Task: estimate the DFT-r2SCAN result for WSi2 on InGaAs2(001).
Answer: interface energy 1.88 J/m²

Q: What does DFT-r2SCAN give for Au-197 Mossbauer data on Fe2AuAl (P4mm)?
A: The quadrupole splitting (Au) is -1.44 mm/s, the field gradient Vzz (Au) is -13.6 ×10²¹ V/m² and the field gradient's asymmetry (Au) is 0.00.

Task: estimate the r²SCAN with HSE06 band edges result for the point defect Nb_Ti in Sr4Zr3TiO12 (P-1) (in the growth environment that most promotes this defect) (remark: further charges may be stable).
Answer: formation energy with Fermi level at valence band top (charge +1) -3.87 eV

Q: What does DFT-r2SCAN give for CdGeAsP (I212121)?
A: The rms displacement along one axis at 298 K (Cd) is 0.119 Å, the rms displacement along one axis at 298 K (Ge) is 0.090 Å, the rms displacement along one axis at 298 K (As) is 0.095 Å and the rms displacement along one axis at 298 K (P) is 0.095 Å.

Q: What does DFT-r2SCAN give for the single-layer tungsten disulfide/amorphous strontium oxide interface (remark: a learned potential made the glass; this method failed its lab check)?
A: The insulator density is 4.264 g/cm³ and the insulator's optical permittivity is 3.365.

Q: What does DFT-r2SCAN give for amorphous Zr60B26Ta14 (remark: a learned potential made the glass; the density missed its lab check)?
A: The mean coordination by solid-angle shells is 11.637 and the mean bond length by solid-angle shells is 2.937 Å.

Task: estimate the r²SCAN + SOC result for Fe2RuPt8 (C2/m).
Answer: magnetic anisotropy constant 0.67 MJ/m³, magnetic anisotropy energy 0.23 meV per magnetic atom, magnetic anisotropy field 2.1 T, magnetic hardness parameter 1.11 and bound on the energy product 136 kJ/m³

Q: What does r²SCAN with HSE06 band edges give for interstitial Ba in Ba2Si3O8 (P21/c) (in the growth that favours it most) (remark: further charges may be stable)?
A: The formation energy with Fermi level at valence band top (charge +2) is -4.83 eV and the formation energy with Fermi level at valence band top (charge +1) is 0.21 eV.

Q: What does r²SCAN+rVV10 give for Sr6PtP2N (P21/c)?
A: The net magnetic moment is 0.00 μB/atom.

Q: What does r²SCAN + SOC give for Co4PdIn5 (P4/mmm)?
A: The magnetic anisotropy constant is 0.23 MJ/m³ and the magnetic anisotropy energy is 0.055 meV per magnetic atom.

Task: estimate the DFT-r2SCAN result for Rb2LiHg3F12 (R-3).
Answer: electron mass (in the ab plane) 23 m_e and electron mass (along c) 15 m_e

Q: What does DFT-HSE06 give for Na2MnPa2Se6 (C2/m)?
A: The calculated band gap is 2.03 eV.

Task: estimate the r²SCAN0 result for AlV4S8 (F-43m).
Answer: formation energy -1.48 eV/atom

Q: What does DFT-r2SCAN give for Sc2NbCo2 (Immm) (remark: The state that began with all its spins parallel has moments of quite other sizes, and lies 1.9 meV per spin above this order in r2SCAN, which is far less than in the model. So its spins don't follow the model, and none of these values can be relied on)?
A: The Curie Weiss temperature is 40 K.

Task: estimate the r²SCAN + SOC result for Cs2RbCrH6 (Fm-3m).
Answer: orbital moments (spins along [1 1 −1], Cr) -0.019 μB and orbital moments (spins along [1 −1 0], Cr) -0.019 μB

Task: estimate the r²SCAN + SOC result for Ni2GeSe3 (Imm2).
Answer: magnetic anisotropy constant 0.065 MJ/m³ and magnetic anisotropy energy 0.025 meV per magnetic atom